rSCAN run on ReMnAl2Sn2 (space group P-4m2) (remark: doubtful: it includes the strain energy of another functional's geometry) finished: E_f = -0.07 eV per atom
DFT-PBEsol run on Li2SO4 (space group Cmcm) finished: E_f = -1.98 eV per atom; vs lab value: Li2SO4 (II, P21/c): formation enthalpy -1434.4 kJ/mol
MACE-MPA-0 (machine-learned potential) run on MgZn4CdO6 (space group C2) finished: E_f = -1.69 eV per atom
SCAN run on W2SSe3 (space group P3m1) (remark: doubtful: it includes the strain energy of another functional's geometry) finished: E_f = -0.59 eV per atom
DFT-PBE run on SnCd3Pt3Sb (space group Pm) finished: E_f = -0.28 eV per atom
DFT-PBE run on OsPAs (space group Pmn21) finished: E_f = -0.37 eV per atom
PBE+D3(BJ) run on BiSbSe3 (space group Cm) finished: E_f = -0.28 eV per atom
DFT-PBEsol run on ZnCd6S7 (space group Cm) finished: E_f = -0.64 eV per atom
DFT-PBEsol run on Ga3InSc2N6 (space group Pm) finished: E_f = -0.71 eV per atom
DFT-PBE run on Ba2ZrPbO6 (space group P4/mmm) finished: E_f = -2.49 eV per atom
DFT-PBE run on AgCuRu2 (space group Pmmm) (remark: doubtful: it includes the strain energy of another functional's geometry) finished: E_f = 0.56 eV per atom
PBE+rVV10L run on Ge2Sb2Se5 (space group P-3m1) (remark: doubtful: it includes the strain energy of another functional's geometry) finished: E_f = -0.27 eV per atom
DFT-PBE run on Sc2LuLaO6 (space group P-3m1) finished: E_f = -3.44 eV per atom
optB88-vdW run on Nb2TaN3 (space group P-62m) (remark: doubtful: it includes the strain energy of another functional's geometry) finished: E_f = -1.40 eV per atom
rev-vdW-DF2 run on CrTaSe4 (space group P-6m2) (remark: doubtful) finished: E_f = -0.61 eV per atom
PET-OMat-S (machine-learned potential) run on L10 PdZn (space group P4/mmm) finished: E_f = -0.57 eV per atom
DFT-PBE run on BeAgAs (space group P63/mmc) finished: E_f = 0.09 eV per atom
SevenNet-0 (machine-learned potential) run on GaAlO3 (space group R32), R32 order with 12% unlike pairs finished: E_f = -2.44 eV per atom
DFT (LDA) run on MgPbSn2O6 (space group R3) finished: E_f = -1.88 eV per atom
DFT-r2SCAN run on Sn2ZrBa3O9 (space group P-3m1) finished: E_f = -2.86 eV per atom
DFT-r2SCAN run on ordered Ge0.5Si4.5C (space group Cm) finished: E_f = 0.19 eV per atom
PBE+U run on Mn3AsF12 (space group Im-3m) finished: E_f = -2.72 eV per atom
DFT-r2SCAN run on SnGe4SeTe4 (space group Cm) finished: E_f = -0.10 eV per atom
PET-MAD-S 1.6+D3(BJ) (machine-learned potential) run on Al4TeSe2S (space group P3m1) finished: E_f = -0.73 eV per atom
DFT-r2SCAN run on Hf4Sc2LiNaO12 (space group Pm) finished: E_f = -3.59 eV per atom
DFT (LDA) run on CuCoY (space group Imma) (remark: doubtful: it includes the strain energy of another functional's geometry) finished: E_f = -0.15 eV per atom
r²SCAN+rVV10 run on W2Mo2S7Se (space group Pm) (remark: doubtful: it includes the strain energy of another functional's geometry) finished: E_f = -0.98 eV per atom
PET-OMat-S (machine-learned potential) run on BeInP (space group P4/nmm) finished: E_f = -0.13 eV per atom
DFT-PBEsol run on CSi3O8 (space group R3m) finished: E_f = -2.24 eV per atom
MACE-MPA-0 (machine-learned potential) run on SnMn6GeC2 (space group P4/mmm) finished: E_f = -0.13 eV per atom
PBE+U run on Ni3Ca4F14 (space group P-62m) finished: E_f = -3.36 eV per atom
DFT-PBE run on ScTaO4 (space group P21) finished: E_f = -3.21 eV per atom